First-principles data

1. splitting of an adsorbed H₂ molecule into 2 H adatoms on F-precovered Mo(110), F coverage 10.7 nm⁻², 1.12 nm² cell: RPBE//rev-vdW-DF2 (remark: the layer has a lower arrangement that the search missed) transition-state energy relative to the separately adsorbed products 1.26 eV, saddle-point energy with respect to the gaseous reactant 0.24 eV, ΔETS relative to the clean surface (gas-phase reference for both) 0.37 eV
2. reaction SiH4* + Cl* → SiH3* + HCl* on Si-terminated C54-TiSi2(111) precovered with 10.3 Cl per nm², 1.36 nm² cell: optB88-vdW//rev-vdW-DF2 (remark: the same calculation in rev-vdW-DF2 missed its lab check on clean surfaces' barriers; the surface itself rearranges; the layer rearranges into a lower form than its reference; an adsorbed state may be short-lived; the layer has a lower arrangement that the search missed; the layer rearranges into a higher form than its reference, and a lower one may exist; may include a further rebuilding of the surface; a lower path may have been missed; only an estimate, as no saddle converged) transition-state energy relative to the separately adsorbed products 1.39 eV